{"formula": "Si₂N₂O", "case": "N recoil, sinoite-type, a > b > c, coordinated by 3 Si, 200-atom cell, T = 0 K, initial velocity along [-0.17 1 -0.64], 54° from a bond vector toward a neighbor, aimed to miss the Si atom 1.0 Å ahead by 1.4 Å, one run at a recoil energy of 17.2 eV", "xc": "r2SCAN", "remark": "not checked against measurements", "excess potential energy ΔE_pot over the pristine lattice at the trajectory's highest-energy snapshot [eV]": 14.93}
{"formula": "Mo₃Si", "sg": "Pm-3n", "case": "Niᵢ diffusion", "xc": "PBEsol on r²SCAN geometries", "remark": "not checked against measurements", "barrier to long-range 3D migration [eV]": 0.53, "formation energy of the highest transition state for Ni migration, referenced to bulk Ni [eV]": 5.18}
{"formula": "AlN", "case": "Al-site Si paired with Al-site Zr, charge 0, spin 1, about C1 symmetry, nucleus: N with 1 Si at 1.71 Å, 2 Al at 1.86 to 1.92 Å and 1 Zr at 2.18 Å, 2.18 Å from the atom with the most spin", "xc": "DD-PBE0 on HSE06 geometries", "isotropic ¹⁴N hfcc [MHz]": 1.88, "dipolar hyperfine coupling T of ¹⁴N (A∥ = A_iso + 2T) [MHz]": 1.02, "atomic spin population (Voronoi partitioning) [electrons]": 0.094}
{"formula": "bare InN(10-10)", "case": "reaction CBr4(g) → CBr3* + Br* (dissociative adsorption; CBr3 goes to the In atom and Br to the N atom) at two bonded surface atoms (bare In and bare N), periodic surface cell, 1.61 nm²", "xc": "r²SCAN+rVV10", "Bader charge of reacting In (TS) [e]": 1.56, "Bader charge of reacting N (TS) [e]": -1.22, "Bader charge of reacting C (TS) [e]": -0.04, "Bader charge of reacting Br (TS) [e]": -0.01}